{"compound": "InAlP2", "space_group": "P-4m2, no. 115", "system": "magnesium on the indium site (Mg_In)", "method": "HSE06", "dNN(Mg–P) at q = 0 [Å]": 2.48, "off-centre displacement of the Mg atom at charge 0 [Å]": 0.06, "dNN(Mg–P) at q = -1 [Å]": 2.51, "off-centre displacement of the Mg atom at charge -1 [Å]": 0.01}